Simulation summary

r2SCAN run on baddeleyite (ZrO2), hydrogen in an interstitial position paired with hydrogen in an interstitial position, charge 0, C1 symmetry, local vibrational mode: the 4th highest of 4, mainly a rattling of the whole H2 molecule finished: fraction of the mode's kinetic energy on the other of the two defect H atoms = 0.57, fraction of the mode's kinetic energy on one of the two H atoms of the defect = 0.37
optB88-vdW//r²SCAN+rVV10 run on amorphous HfO2 with 6.7 OH per nm², reaction C5H13O2Si* + H* → C3H8 + C2H6O2Si* at a full inhibitor layer of trimethoxy(propyl)silane (bound by Si(nPr)(OMe)3 + H* → SiC5H13O2* + CH4O; 2.5 per nm²), 1.19 nm² cell (remark: r2SCAN+rVV10 missed its lab check on layers' densities and losses; one patch of a glass that a learned potential made) finished: reaction barrier = 2.12 eV, reaction energy with products adsorbed = -0.25 eV, reaction energy with products at infinite separation = 0.25 eV, desorption energy of the gaseous by-product = 0.51 eV